{"compound": "Ti7Tl2B12", "space_group": "P-6m2, hexagonal", "method": "r2SCAN", "compression modulus [GPa]": 193}